Computed values

[r2SCAN+SOC] ZrIrP (P6̄2m): density of states within about 0.2 eV of the Fermi energy = 0.636 states/eV per atom
[r2SCAN+rVV10] RhCo2Ni3Al6 (Amm2), Fe substituting for Co (site 2 of 2), 1 in 4: density of states within about 0.4 eV of the Fermi energy = 0.439 states/eV per atom
[MS2] ZrNbW₄ (F4̄3m), neutral point defect Nb_{W}, 24-atom simulation cell, with respect to the elemental phases: formation enthalpy = 0.14 eV
[r2SCAN] Cu2Al3 (P-3m1), Fe substituting for Cu, 1 in 12: a-axis length = 4.110 Å, c lattice constant = 4.931 Å, avg. dopant–NN distance (11 neighbors) = 2.538 Å, change in average atomic volume = -0.713 %
[HSEsol] ordered Hf₀.₅Ti₄.₅Ge₃ (P312): density of states within about 0.4 eV of the Fermi energy = 0.443 states/eV per atom
[PBEsol] Sr₂Ti₂AsSbOF₂ (I4mm), (100) slab, film thickness 6.1 Å: surface formation energy = 1.09 J m⁻²
[r2SCAN+SOC] ZrGe (Pnma), Al substituting for Ge, 1 in 16: density of states within about 0.4 eV of the Fermi energy = 0.321 states/eV per atom
[SevenNet-0 (machine-learned potential)] Sc₄N₂Se₃ (C2/m), point defect Ge_{N}, substituted fraction x = 1/6: substitution energy = 3.08 eV